Calculated properties

DFT-PBEsol gives Ga5As4Sb (space group Cm, #8) a min. Sb–1NN distance of 2.589 Å and a longest Sb bond length in the first coordination shell of 2.624 Å. DFT-PBE predicts that Ti3Ta3Al2C4 (space group P3m1, #156) (remark: doubtful: it includes the strain energy of another functional's geometry) has a formation energy from the elements of -0.74 eV/atom.